| Crystal | Symmetry | Case | Method | Lowest zone-centre optic mode frequency (negative when imaginary) [cm⁻¹] |
|---|---|---|---|---|
| Sb2Se2Te | - | sheet, -1.5% biaxial strain in its plane | PBE | 52.06 |
| AgBiS2 | R-3m | +3.6% uniaxial strain along [11-20], other dimensions held | CHGNet 0.3.0+D3(BJ) (machine-learned potential) | -84.77 |